First-principles data

compound, method, result
P moving from Si³⁺ to Si⁴⁺ across the 152° Si-O-Si linkage (no. 22) in model D of a thick SiO2-on-Si(001) interface with +4.0% applied strain, PET-MAD (a learned potential), E_form vs. the atom in crystalline Si 2.36 eV; ΔE of the hop 0.0515 eV
oxygen on -4.9%-strained Ni_ML/Fe(110), PET-MAD (a learned potential), adsorption energy E_ads of O at 1/4 monolayer -3.36 eV; differential adsorption energy of oxygen on going from 1/4 to 1/2 monolayer -1.42 eV; differential O adsorption energy from 1/2 to 1 ML 0.152 eV; vertical vibrational frequency of oxygen at a coverage of 1/4 monolayer 551 cm-1
S-substituted (10-11) grain boundary of Ru (small-volume site), "r²SCAN (VASP, on a learned potential's structure, coarse mesh)", segregation energy normalized by the number of defects -1.19 eV
Σ5(310) GB in Cu with interstitial S at site 2, "LDA (SIESTA, on a learned potential's structure, single-ζ)", specific resistance γ_R 0.9091 fΩ m²